Sn7S5Se2 (space group #166) by DFT-PBEsol (remark: without LO-TO splitting) -> top optical phonon 224 cm-1
NbCo2B2 (space group #139) by DFT-PBEsol (remark: without LO-TO splitting) -> top optical phonon 640 cm-1
RaAlInTe4 (space group #23), uniaxial strain ∥ [100]: -2.4% by hybrid DFT (HSE06) (remark: without LO-TO splitting) -> top optical phonon 317 cm-1
SnGe5 (space group #44) by DFT (LDA) (remark: without LO-TO splitting) -> top optical phonon 286 cm-1
Ti4ZnCoN2 (space group #38), +2.4% biaxial (010) strain at constant perpendicular cell length by DFT-PBEsol (remark: without LO-TO splitting) -> top optical phonon 618 cm-1
Zr4GaN2S (space group #187) by DFT-PBEsol (remark: without LO-TO splitting) -> top optical phonon 534 cm-1
NbRuMo4 (space group #35) by DFT (r2SCAN) (remark: without LO-TO splitting) -> top optical phonon 256 cm-1
orthorhombic ZnSiN2 (space group Pna21), +0.5% biaxial strain in the (001) plane by r2SCAN+D3(BJ) (remark: without LO-TO splitting) -> top optical phonon 951 cm-1
Tl2HfBr2I4 (space group #12) by hybrid DFT (HSE06) (remark: without LO-TO splitting) -> top optical phonon 199 cm-1
Cu2NiIn (space group P4/mmm) by MACE-MPA-0 (machine-learned potential) (remark: without LO-TO splitting) -> top optical phonon 203 cm-1
LaCuP (space group #109) by DFT-PBEsol (remark: without LO-TO splitting) -> top optical phonon 316 cm-1
NiAg5 (space group Cmmm), -0.75% biaxial strain in the (001) plane by DFT (r2SCAN) (remark: without LO-TO splitting) -> top optical phonon 182 cm-1